DFT results

1. Pd_6 cluster on α-cristobalite SiO2(101) (2.4 OSiMe3/nm², 2.4 OH/nm²), no chemical reaction with the support: HSE06+D3(BJ)//r2SCAN+rVV10 (remark: the same calculation in r2SCAN+rVV10 missed its lab check; may include a change of the surface itself; an atom lies within the surface; the flat form may be barely stable, or a saddle; the flat form isn't level) E_upright/heaped − E_flat -3.24 eV